Simulation summary

r2SCAN+U predicts that the rubidium cobalt oxide Rb₃Co₂O₅ (#8) has a volume per atom of 18.5 Å³/atom. DFT (PBE) gives GeLaSi (#63) a volume per atom of 24.3 Å³/atom. DFT (r2SCAN) gives SrPt2Al2 (P4/nmm) a volume per atom of 19.8 Å³/atom. DFT (PBE) gives calcium selenite (#62) a volume per atom of 15.0 Å³/atom. r2SCAN+rVV10 predicts that NaO₆RuTe (#13) has a volume per atom of 12.7 Å³/atom. DFT (r2SCAN) gives the cesium bismuth oxide Cs₅BiO₅ (#1) (nonmagnetic calculation) a volume per atom of 25.9 Å³/atom. DFT (r2SCAN) gives the sodium molybdenum selenide NaMo₃Se₃ (#176) a volume per atom of 21.4 Å³/atom. DFT (PBEsol) gives intermetallic PmPd₆Bi (#225) a volume per atom of 17.0 Å³/atom. DFT (r2SCAN) gives the silver chromium vanadium sulfide AgCr₃V₂S₈ (#8) a volume per atom of 18.1 Å³/atom. r2SCAN+U predicts that the cobalt manganese tungsten oxide Co₃Mn₃W₂O₁₂ (#1) has a volume per atom of 11.1 Å³/atom. r2SCAN+U+rVV10 gives the potassium manganese titanium chloride K₂MnTiCl₆ (#26) a volume per atom of 25.4 Å³/atom. HSEsol gives RbMgAs (P4/nmm) a volume per atom of 28.0 Å³/atom.